| formula | space group | functional | electron effective mass [m_e] |
|---|---|---|---|
| BiMg2AlO6 | R3 | DFT (r2SCAN) | 0.48 |
| Sn2P2O7 | #15 | r2SCAN+rVV10 | 2.40 |
| Th2TiN4 | Cmce | DFT (r2SCAN) | 0.30 |
| LiBaScSe3 | Cmcm | DFT (r2SCAN) | 0.58 |
| La3SbSe6 | #36 | r2SCAN+rVV10 | 1.10 |
| HfNa2Ge2O7 | #2 | DFT (r2SCAN) | 0.46 |
| TmOCl | #166 | r2SCAN+rVV10 | 1.30 |
| C6H15N3O7 | #15 | r2SCAN+rVV10 | 39.00 |
| HoLiS2 | #166 | DFT (r2SCAN) | 0.47 |
| ZnCsH3 | #14 | DFT (r2SCAN) | 0.63 |
| CmCd3P3 | #194 | DFT (r2SCAN) | 0.47 |
| C16H14N6O | #2 | r2SCAN+rVV10 | 8.50 |
| Cs2OHBr | #11 | r2SCAN+rVV10 | 0.39 |
| C12H26N6O8 | #2 | r2SCAN+rVV10 | 1.80 |
| ordered Na0.375Li0.625Cl | #166 | DFT (r2SCAN) | 0.46 |
| In3MgNa3Br8 | #166 | r2SCAN+rVV10 | 0.62 |
| ZrCrO4 | #13 | r2SCAN+U | 3.40 |
| BaNdZn3GaO7 | P63mc | DFT (r2SCAN) | 0.34 |
| P4O6S | #14 | r2SCAN+rVV10 | 2.10 |
| ordered Cs0.8K0.2I | #139 | r2SCAN+rVV10 | 0.36 |
| IrAgCs2Cl6 | #225 | r2SCAN+rVV10 | 0.41 |
| V2PaCeO8 | #5 | r2SCAN+U | 18.00 |
| SnMn2TlO6 | #1 | r2SCAN+U | 0.31 |
| InScSe3 | #36 | r2SCAN+rVV10 | 0.50 |